Calculated properties

Within harmonic transition-state theory on optB88-vdW//rev-vdW-DF2, the reaction Co(iPr-dad)2* → Co(CH3CH(CH3)NCHCNCH(CH3)CH3)(iPr-dad)* + H* on Co/Si-terminated CoSi(100) precovered with 1.9 N(CH3)2 per nm² (1.56 nm² cell, iPr-dad: 1,4-diisopropyl-1,4-diazabutadiene) (remark: the same calculation in rev-vdW-DF2 missed its lab check on clean surfaces' barriers; any barrier to entering the layer is left out; may be too fast, as any rise to the separated fragments isn't counted) is found to have a common logarithm of the reaction probability per surface collision from the gas phase at 300 °C, layer blocking not included of 0.0.
Within harmonic transition-state theory on rev-vdW-DF2, Ni(CH2CHCH2)2* → Ni(CH2CHCH2)(CH2CCH2)* + H* on Ni-precovered, Si-terminated NiSi2(111) (15.6 Ni/nm²) (A = 1.15 nm²) (remark: this method missed its lab check on clean surfaces' barriers; may be too fast, as any rise to the separated fragments isn't counted) is found to have a log10 of the reactive sticking coefficient at 300 °C of 0.0.
SiH2I2* → SiHI2* + H* on I-precovered Ni/Si-terminated NiSi(111) (5.2 I/nm²) (A = 1.16 nm²) was studied in harmonic transition-state theory on r²SCAN+rVV10//rev-vdW-DF2 (remark: the same calculation in rev-vdW-DF2 missed its lab check on clean surfaces' barriers; the layer rearranges into a higher form than its reference, and a lower one may exist), where its common logarithm of the reaction probability per surface collision from the gas phase at 300 °C, layer blocking not included equals -7.9.
Within harmonic transition-state theory on RPBE//rev-vdW-DF2, the reaction Rh(C2H4)2(acac)* → Rh(C2H4)2* + acac* on Rh(111) precovered with 10.2 O per nm² (1.57 nm² cell, acac: acetylacetonate) (remark: may be too fast, as any rise to the separated fragments isn't counted) is found to have a common logarithm of the reaction probability per surface collision from the gas phase at 300 °C, layer blocking not included of -25.6.